Simulation summary

Task: estimate the hybrid DFT (HSE06) result for the point defect La<sub>Sc</sub> in rock-salt scandium monosulphide (Fm-3m) (1/16 substitution).
Answer: mean density of states in a window of roughly ±0.4 eV centred on E<sub>F</sub> 0.450 states/eV per atom

Task: estimate the rev-vdW-DF2 result for Au<sub>7</sub>Pd<sub>5</sub>(100) surface (C2/m) (6.4-Å-thick slab) (remark: doubtful: it includes the strain energy of another functional's geometry).
Answer: surface energy per unit area 1.56 J/m2

Task: estimate the DFT-PBEsol result for BZr<sub>2</sub>(11-20) surface (R3m) (6.3-Å-thick slab).
Answer: theoretical E<sub>g</sub> 0.00 eV

Task: estimate the hybrid DFT (HSE06) result for a slab cut parallel to the (110) plane of In<sub>2</sub>Pd<sub>3</sub>Sb (ca. 12 Å thick, in the ordered crystal's own setting).
Answer: vacuum work function 4.45 eV

Q: What does DFT (r2SCAN) give for the point defect Ag<sub>Ir</sub> (14-fold site) in Ir<sub>5</sub>P<sub>2</sub>Sc<sub>2</sub> (P4/mmm) (1/20 substitution)?
A: The unit-cell parameter a is 4.024 Å, the c-axis length is 8.416 Å, the doped-site bond distance d<sub>avg</sub>, averaged over the 14 nearest neighbours is 2.907 Å and the relative change in mean atomic volume is 0.708 %.

Q: What does r2SCAN+rVV10 give for a 2D sheet of AuCoF<sub>6</sub> (P-1) (1-layer-thick film)?
A: The magnetization M is 0.50 μB/atom.

Q: What does DFT-PBEsol give for the neutral point defect H<sub>i</sub> in Ga<sub>2</sub>LaSc (Fm-3m) (32-atom simulation cell)?
A: The mean density of states in a window of roughly ±0.4 eV centred on E<sub>F</sub> is 0.546 states/eV per atom.

Q: What does hybrid DFT (HSE06) give for CaRhZn (C2/m)?
A: The mean density of states in a window of roughly ±0.4 eV centred on E<sub>F</sub> is 0.371 states/eV per atom.

Task: estimate the r2SCAN+SOC result for GaLaPd<sub>2</sub>(11-20) surface (R-3m) (8.8-Å-thick slab).
Answer: theoretical E<sub>g</sub> 0.00 eV

Task: estimate the SevenNet-0 (machine-learned potential) result for Se substituting for Te in CuZn2GaTe4 (I-42m) (1 in 20).
Answer: substitutional energy -0.29 eV

Task: estimate the DFT (r2SCAN) result for the (10-10) surface of HfTiInN (P-3m1) (8.2 Å film).
Answer: surface energy per unit area 2.26 J/m2

Q: What does DFT (r2SCAN) give for O<sub>4</sub>TiV(110) surface (Pmma) (5.3-Å-thick slab)?
A: The ionization energy is 5.60 eV.

Q: What does DFT (r2SCAN) give for the point defect Hf<sub>Y</sub> in LaMg<sub>4</sub>Y (F-43m) (1/8 substitution)?
A: The substitutional energy is 1.61 eV.

Q: What does DFT (r2SCAN) give for Na<sub>2</sub>RbSe<sub>4</sub>Ta(100) surface (I-42m) (7.5-Å-thick slab)?
A: The surface energy per unit area is 0.20 J/m2.

Task: estimate the DFT (r2SCAN) result for a (010) film of Nb3MoRu2 (about 13 Å thick ({110} on the underlying cubic axes), with Ir for the outermost Ru).
Answer: vacuum work function 4.45 eV

Q: What does BEEF-vdW give for the (110) surface of Pt4Ni (I4/m) (8.6 Å film)?
A: The theoretical E<sub>g</sub> is 0.00 eV.

Q: What does DFT (r2SCAN) give for AlIn<sub>3</sub>N<sub>4</sub> (Pc)?
A: The unit-cell parameter a is 5.550 Å, the length of lattice vector b is 6.885 Å and the c-axis length is 5.912 Å.

Q: What does DFT (r2SCAN) give for the (100) surface of Ni3Al (Pmmn) (8.1 Å film)?
A: The vacuum work function is 4.98 eV.

Q: What does rev-vdW-DF2 give for B<sub>3</sub>N<sub>2</sub>P (Cmcm) (remark: doubtful: the cell and its end members may not have kept one structure)?
A: The mixing enthalpy with respect to P63/mmc BN and P63/mmc BP is 257.6 meV per atom.

Task: estimate the SOGGA result for AuCuRh<sub>2</sub>Sc<sub>4</sub>(10-10) surface (R-3m) (6.6-Å-thick slab).
Answer: vacuum work function 3.42 eV

Q: What does DFT (r2SCAN) give for the point defect Ba<sub>La</sub> in Ga<sub>2</sub>LaRh<sub>3</sub> (P6/mmm) (1/6 substitution)?
A: The mean density of states in a window of roughly ±0.4 eV centred on E<sub>F</sub> is 0.473 states/eV per atom.

Task: estimate the PET-OMAD-S (machine-learned potential) result for the point defect Cd<sub>Sb</sub> (site 2 of 2) in CaSb (P-62m) (1/18 substitution).
Answer: substitutional energy 1.03 eV

Task: estimate the DFT-PBEsol result for the (11-20) surface of CoPtNiAl (R3m) (6.7 Å film).
Answer: vacuum work function 4.72 eV

Task: estimate the DFT (r2SCAN) result for pseudobrookite-type O<sub>5</sub>Sc<sub>2</sub>Ti(010) surface (10.2-Å-thick slab).
Answer: ionization energy 7.12 eV